gallium bismide in P21/m, monoclinic by r²SCAN+rVV10 => interband ε2 (0.5 eV) 92, interband ε2 (0.75 eV) 44, interband ε2 (1 eV) 26, interband ε2 (1.25 eV) 52, interband ε2 (1.5 eV) 43, interband ε2 (2 eV) 25
Sr2Au2In3 in C2/m, monoclinic by r2SCAN => elastic constant (C46) -4.1 GPa
CaLaAgSn in F-43m, cubic by r2SCAN => colour CIELAB (L*) 78, colour CIELAB (a*) -3, colour CIELAB (b*) -8, colour CIELAB (C*) 9
jeremejevite (Al6(BO3)5F3) by r2SCAN => shear modulus 105 GPa, Young's modulus 260 GPa, Poisson ratio 0.23, density 3.29 g/cm³, hydrostatic bulk modulus 164 GPa, universal anisotropy index 0.18 [experiment: density 3.3 g/cm³ (jeremejevite)]